- FeNiB<sub>2</sub>, thin (010)-oriented layer, roughly 9 angstroms thick, using the ordered phase's crystallographic axes: DFT (PBEsol) lattice constant a 3.921 angstrom, lattice constant b 5.193 angstrom, average nearest-neighbor distance ⟨d<sub>NN</sub>⟩ 1.919 angstrom, vertical distance between the top and bottom atoms 7.450 angstrom
- BiSb<sub>3</sub>Se<sub>2</sub>Te<sub>2</sub>S<sub>2</sub> [Cm, monoclinic]: HSE06@PBE (remark: doubtful: the step to a band edge, which was taken from another method's bands, may not hold here) calculated bandgap energy 0.19 eV
- B1 lithium hydride, neutral H monovacancy, 54-atom supercell: DFT-LDA cell spin magnetic moment 1 Bohr magnetons, maximum local spin moment 0.089 Bohr magnetons
- Hf4CN3 [I4/mmm]: rVV10 (remark: doubtful: it includes the strain energy of another functional's geometry) formation energy from the elements -1.60 eV per atom
- Ni<sub>2</sub>Cu [P-3m1, trigonal], (11-20)-oriented surface, 5.0 Å thick film: DFT-LDA magnetization M 0.38 μB per atom
- tin monocarbide [P6<sub>3</sub>mc, hexagonal], substitutional vanadium on the Sn site (site 2 of 2), +0.8% equibiaxial strain parallel to (0001), V doping level 25%: DFT (r2SCAN) cell spin magnetic moment 1 Bohr magnetons, maximum local spin moment 0.929 Bohr magnetons
- K2NaLiTa4O12 [Amm2]: DFT (PBE) (remark: doubtful: it includes the strain energy of another functional's geometry) formation energy from the elements -2.79 eV per atom
- Mg<sub>2</sub>ZnO<sub>3</sub> [P2<sub>1</sub>/m, monoclinic], neutral Zn monovacancy, 24-atom supercell: DFT (r2SCAN) calculated width of the largest electronic gap close to E<sub>F</sub> 4.034 eV, calculated ε(lowest unoccupied) − ε(highest occupied) 0.000 eV
- hexagonal rhodium monoboride, (10-10)-oriented surface, 8.7 Å thick film: DFT (PBEsol) E<sub>surf</sub> 2.71 J/m^2
- zirconium diphosphide [Pnma, orthorhombic], (010)-oriented surface, 3.5 Å thick film: DFT-LDA (remark: doubtful: it includes the strain energy of another functional's geometry) E<sub>surf</sub> 1.46 J/m^2
- Sn3GeSSe7 [Pm], sheet, 1 layer: DFT-LDA IP 6.11 eV
- VAu<sub>4</sub> [I4/m, tetragonal]: DFT (PBEsol) cell volume per atom 16.3 Å^3/atom